Calculated properties

CaO$_{4}$Rh$_{2}$ [Pnma, No. 62] was studied in DFT (r2SCAN), where its DOS effective mass m$_{d}$* of the conduction band equals 1.1 m₀, its effective density of states for electrons at T = 300 K equals 2.9e+19 cm⁻³, its energy separation to the next conduction band equals 0.40 eV, its effective hole mass equals 7.7 m₀, its density of states effective mass of holes equals 9.1 m₀ and its effective density of states at the valence band edge at 300 K equals 6.9e+20 cm⁻³.
F$_{6}$FeSc [R$\bar{3}$, No. 148] was studied in r²SCAN+U, where its DOS effective mass m$_{d}$* of the conduction band equals 45 m₀, its effective density of states for electrons at T = 300 K equals 7.5e+21 cm⁻³, its energy difference from the first conduction band to the next with the same spin equals 0.00 eV, its effective hole mass equals 21 m₀, its density of states effective mass of holes equals 21 m₀ and its effective density of states at the valence band edge at 300 K equals 2.4e+21 cm⁻³.
NaNb$_{2}$O$_{8}$P [P2$_{1}$2$_{1}$2$_{1}$, No. 19] was studied in DFT (r2SCAN), where its DOS effective mass m$_{d}$* of the conduction band equals 3.2 m₀, its effective density of states for electrons at T = 300 K equals 1.4e+20 cm⁻³, its energy separation to the next conduction band equals 0.00 eV, its effective hole mass equals 5.9 m₀, its density of states effective mass of holes equals 6.9 m₀ and its effective density of states at the valence band edge at 300 K equals 4.6e+20 cm⁻³.
C$_{27}$H$_{18}$Br$_{2}$ [C2, No. 5] was studied in r²SCAN+rVV10, where its DOS effective mass m$_{d}$* of the conduction band equals 6.2 m₀, its effective density of states for electrons at T = 300 K equals 3.9e+20 cm⁻³, its energy separation to the next conduction band equals 0.42 eV, its effective hole mass equals 16 m₀, its density of states effective mass of holes equals 11 m₀ and its effective density of states at the valence band edge at 300 K equals 9e+20 cm⁻³.
Within r²SCAN+U, Ba$_{5}$Co$_{5}$FO$_{13}$ [Cc, No. 9] is found to have a DOS effective mass m$_{d}$* of the conduction band of 3.8 m₀, an effective density of states for electrons at T = 300 K of 1.9e+20 cm⁻³, an energy difference from the first conduction band to the next with the same spin of 0.20 eV, an effective hole mass of 19 m₀, a density of states effective mass of holes of 6.8 m₀ and an effective density of states at the valence band edge at 300 K of 4.4e+20 cm⁻³.
NaAlUO5 [C2/c] was studied in DFT (r2SCAN), where its DOS effective mass m$_{d}$* of the conduction band equals 43 m₀, its effective density of states for electrons at T = 300 K equals 7.1e+21 cm⁻³, its energy separation to the next conduction band equals 0.00 eV, its effective hole mass equals 3.9 m₀, its density of states effective mass of holes equals 9.5 m₀ and its effective density of states at the valence band edge at 300 K equals 7.4e+20 cm⁻³.
Within r²SCAN+rVV10, Cs3NaNp2Te6 [C2/m] is found to have a DOS effective mass m$_{d}$* of the conduction band of 14 m₀, an effective density of states for electrons at T = 300 K of 1.3e+21 cm⁻³, an energy difference from the first conduction band to the next with the same spin of 0.03 eV, an effective hole mass of 7.8 m₀, a density of states effective mass of holes of 6.1 m₀ and an effective density of states at the valence band edge at 300 K of 3.8e+20 cm⁻³.
Within r²SCAN+U, Ca$_{2}$CoO$_{6}$Po [P2$_{1}$/c, No. 14] is found to have a DOS effective mass m$_{d}$* of the conduction band of 0.73 m₀, an effective density of states for electrons at T = 300 K of 1.6e+19 cm⁻³, an energy difference from the first conduction band to the next with the same spin of 0.81 eV, an effective hole mass of 2.3 m₀, a density of states effective mass of holes of 2.9 m₀ and an effective density of states at the valence band edge at 300 K of 1.3e+20 cm⁻³.
Within r²SCAN+U, CaCrGe$_{2}$O$_{6}$ [P2$_{1}$/c, No. 14] is found to have a DOS effective mass m$_{d}$* of the conduction band of 0.47 m₀, an effective density of states for electrons at T = 300 K of 8.2e+18 cm⁻³, an energy difference from the first conduction band to the next with the same spin of 1.13 eV, an effective hole mass of 15 m₀, a density of states effective mass of holes of 13 m₀ and an effective density of states at the valence band edge at 300 K of 1.2e+21 cm⁻³.
Within r²SCAN+rVV10, C13H12N4O [P21] is found to have a DOS effective mass m$_{d}$* of the conduction band of 8.1 m₀, an effective density of states for electrons at T = 300 K of 5.8e+20 cm⁻³, an energy separation to the next conduction band of 0.00 eV, an effective hole mass of 11 m₀, a density of states effective mass of holes of 9.5 m₀ and an effective density of states at the valence band edge at 300 K of 7.4e+20 cm⁻³.
AcK$_{4}$Np$_{3}$O$_{12}$ [Im$\bar{3}$m, No. 229] was studied in DFT (r2SCAN), where its DOS effective mass m$_{d}$* of the conduction band equals 5.0 m₀, its effective density of states for electrons at T = 300 K equals 2.8e+20 cm⁻³, its energy difference from the first conduction band to the next with the same spin equals 0.00 eV, its effective hole mass equals 11 m₀, its density of states effective mass of holes equals 6.7 m₀ and its effective density of states at the valence band edge at 300 K equals 4.3e+20 cm⁻³.
Within r²SCAN+rVV10, C26H31NO3 [P1] is found to have a DOS effective mass m$_{d}$* of the conduction band of 5.5 m₀, an effective density of states for electrons at T = 300 K of 3.2e+20 cm⁻³, an energy separation to the next conduction band of 0.08 eV, an effective hole mass of 26 m₀, a density of states effective mass of holes of 14 m₀ and an effective density of states at the valence band edge at 300 K of 1.3e+21 cm⁻³.
Br$_{3}$FK$_{2}$Mg [Immm, No. 71] was studied in r²SCAN+rVV10, where its DOS effective mass m$_{d}$* of the conduction band equals 0.36 m₀, its effective density of states for electrons at T = 300 K equals 5.5e+18 cm⁻³, its energy separation to the next conduction band equals 1.11 eV, its effective hole mass equals 1.4 m₀, its density of states effective mass of holes equals 2.3 m₀ and its effective density of states at the valence band edge at 300 K equals 8.8e+19 cm⁻³.
Within DFT (r2SCAN), Al$_{3}$Fe [P4$_{2}$/mnm, No. 136] is found to have a DOS effective mass m$_{d}$* of the conduction band of 1.8 m₀, an effective density of states for electrons at T = 300 K of 5.9e+19 cm⁻³, an energy separation to the next conduction band of 0.00 eV, an effective hole mass of 0.61 m₀, a density of states effective mass of holes of 1.2 m₀ and an effective density of states at the valence band edge at 300 K of 3.1e+19 cm⁻³.
C12H14N2 [P21] was studied in r²SCAN+rVV10, where its DOS effective mass m$_{d}$* of the conduction band equals 3.2 m₀, its effective density of states for electrons at T = 300 K equals 1.4e+20 cm⁻³, its energy separation to the next conduction band equals 0.11 eV, its effective hole mass equals 4.4 m₀, its density of states effective mass of holes equals 6.0 m₀ and its effective density of states at the valence band edge at 300 K equals 3.7e+20 cm⁻³.
Within r²SCAN+U, Sn2VF6 [C2/c] is found to have a DOS effective mass m$_{d}$* of the conduction band of 1.9 m₀, an effective density of states for electrons at T = 300 K of 6.5e+19 cm⁻³, an energy difference from the first conduction band to the next with the same spin of 0.02 eV, a density of states effective mass of holes of 33 m₀, an effective density of states at the valence band edge at 300 K of 4.7e+21 cm⁻³ and a splitting between the top valence band and the next same-spin band of 0.01 eV.